Calculated properties

[PBE0-D3(BJ)//ωB97X-D3(BJ)] gaseous GeCl3(OCH2CF3), name: trichloro(2,2,2-trifluoroethoxy)germane (remark: not checked against measurements): vertical ionization energy = 11.15 eV, adiabatic ionization energy = 10.48 eV, vertical electron affinity = 0.48 eV, adiabatic electron affinity = 2.03 eV, anion vertical detachment energy = 3.71 eV
[CCSD(T)//ωB97X-D3(BJ)] gaseous SbO2Br, name: bromodioxoantimony (remark: not checked against measurements): vertical ionization energy = 11.27 eV, adiabatic ionization energy = 10.77 eV, vertical electron affinity = 1.91 eV, adiabatic electron affinity = 3.29 eV, anion vertical detachment energy = 4.24 eV
[CCSD(T)//ωB97X-D3(BJ)] gaseous MoCpMe, name: (cyclopentadienyl)(methyl)molybdenum (remark: not checked against measurements): vertical ionization energy = 6.44 eV, adiabatic ionization energy = 6.24 eV, vertical electron affinity = 0.61 eV, adiabatic electron affinity = 0.67 eV, anion vertical detachment energy = 0.91 eV
[B2GP-PLYP-D3(BJ)//ωB97X-D3(BJ)] gaseous SF5, name: sulfur pentafluoride (remark: not checked against measurements): vertical ionization energy = 11.63 eV, vertical electron affinity = 2.38 eV, anion vertical detachment energy = 5.30 eV